DFT results

## D019 Fe3Ga, +0.8% uniaxial strain along [0001]
PET-OMat-S (machine-learned potential) results
lowest zone-center optical phonon frequency (negative if imaginary): 127.5 1/cm